Simulation summary

crystal, symmetry, method, remark, mixing energy relative to Cd2HgSTe2 and Cd2HgSeTe2 in the Imm2 structure [meV/atom]
Hg2Cd4SeSTe4, "C2, No. 5", PBEsol+D3(BJ), doubtful: it includes the strain energy of another functional's geometry, -0.296